Ga₂Ni (space group P4/mmm); r²SCAN; magnetization M: 0.00 μ_B/atom
Ba4Al3Si3H4 (space group R3m); r2SCAN+rVV10; magnetization M: 0.00 μ_B/atom
Cd2B3O6 (space group I-43m); r²SCAN; magnetization M: 0.00 μ_B/atom
LiMo₂Ni₆ (space group Immm); r²SCAN; magnetization M: 0.00 μ_B/atom